Computed values

GGA-PBEsol run on MnNb2O6 (manganese niobate) (P42/mnm, #136), on the lattice of MgNb2O6 finished: avg. NN distance rNN = 1.990 angstrom, mean distance d_avg of the 6 nearest atoms from the Mn site = 2.090 angstrom
MACE-MPA-0 (machine-learned potential) run on AlBAs2 (I212121, #24), -3% uniaxial strain along [001] finished: V/N = 18.3 Å3/atom
r2SCAN meta-GGA run on trigonal magnesium bismuthide finished: calculated bandgap = 0.26 eV [measured: Mg3Bi2 (amorphous): optical gap = 0.26 eV (film, 85 K, as deposited, unannealed, optical absorption)]
GGA-PBEsol run on Al2YLaS6 (R32, #155) finished: min. optical phonon freq. at Γ (imag. as negative) = -106.7 cm⁻¹
HSE06@PBE run on chalcopyrite-type LiPN2 finished: calculated lowest direct bandgap = 5.965 eV
DFT-LDA run on AgLi4Cl5 (R-3m, #166), -1% uniaxial strain along [11-20] finished: conduction-band effective mass = 0.64 m_0
optB88-vdW run on WSeTe (P3m1, #156) finished: average Fermi velocity = 3.192 10⁵ m/s
GGA-PBEsol run on Mo2SeS3, 2D form, +0.8% biaxial strain in its plane finished: ionisation energy = 5.78 eV
r2SCAN meta-GGA run on InBAs2 (P-4m2), +4.5% biaxial strain in the (001) plane (remark: without LO-TO splitting) finished: ω_max(Γ) = 554 cm⁻¹
PET-MAD-S 1.6 (machine-learned potential) run on stannite-type CZTSe, +0.8% biaxial strain in the (001) plane finished: strain energy per atom = 0.625 meV atom⁻¹, average in-plane stress (σxx + σyy)/2 (tensile > 0) = 0.538 GPa
GGA-PBEsol run on Zn2VLa (P4/mmm, #123), on the lattice of LaMnZn2 finished: magnetic moment = 0.37 μB/atom
GGA-PBEsol run on Pb4GeSeTe4 (R3m, #160), +0.8% biaxial strain in the (0001) plane finished: strain energy per atom = 0.748 meV atom⁻¹, average in-plane stress (σxx + σyy)/2 (tensile > 0) = 0.529 GPa